DFT results

compound  space group  system  functional  remark  result
CdZn5O6  R3  neutral vacant oxygen site (VO) (site 3 of 4), 24-atom cell, from the pure elements  MACE-MPA-0 (machine-learned potential)  -  E_f 4.42 eV
SnGe3Si2N8  Pm  -  PW91  -  calculated largest Eg near the Fermi energy 2.172 eV; calculated E_gap (HOMO-LUMO) 2.172 eV
ordered Bi2S1.5Se1.5  Pm  bismuth-site silicon (SiBi) (site 7 of 8), 1 in 16  PET-OMat-S (machine-learned potential)  doubtful: it includes the strain energy of another functional's geometry  substitution energy E_sub 0.38 eV
SnGeSi(100) surface  Imm2  8.2 Å film, hydrogen-capped  PBE  -  calculated band gap 0.95 eV
Ti2CN(110) surface  P4/mmm  12.9 Å film  PBE  -  density of electronic states g(E) within roughly 0.2 eV on either side of the Fermi level 0.319 states/eV per atom
CuO(101) surface  P42/mmc  7.7 Å film  WC  -  γ_surf 0.96 J m-2
NbS2  P42/mnm  (100) surface, 6.0 Å film  PBEsol  -  average nearest-neighbour interatomic distance 2.442 Å; z_max − z_min of the slab's atomic positions 2.993 Å; shortest interatomic distance 2.442 Å
Ga5AlN3P3  P3m1  neutral vacant gallium site (VGa) (site 3 of 5), 48-atom cell  PBEsol  doubtful  total spin moment per cell 0.375 μ_B; maximum atom-resolved spin moment 0.081 μ_B